formula & symmetry & case & functional & result \\
\hline
spinel CdIn2O4 & Fd-3m & on the lattice of ZnIn2O4 & HSE06@PBE & theoretical minimum direct energy gap 2.748 eV \\
ordered AlP$_{0.2}$As$_{0.8}$ & I$\bar{4}$m2 & keeping the Ga$_5$PAs$_4$ lattice & DFT (PBEsol) & theoretical band gap E$_g$ 1.41 eV \\
GeSi3 & P-4m2 & - & DFT (PBEsol) & min. optical phonon freq. at Γ (imag. as negative) 115.5 cm⁻¹ \\
Ge1 Pb1 Pd4 & P$\bar{6}$m2 & - & DFT (PBEsol) & E$_f$ -0.28 eV/atom \\